First-principles data

At the r2SCAN-D4//ωB97X-D3(BJ) level, the gas-phase ion-pair formation e⁻ + GeMe(NH2)2 → Ge(NH2)2⁺ + CH3⁻ + e⁻ (remark: not checked against measurements) shows a thermochemical onset at 0 K of 9.64 eV.

At the r2SCAN-D4//ωB97X-D3(BJ) level, the gas-phase dissociative electron attachment e⁻ + Rh(hfac)(CO) → Rh(CO) + hfac⁻ (hfac: hexafluoroacetylacetonato) (remark: not checked against measurements) shows a thermochemical onset at 0 K of -0.10 eV.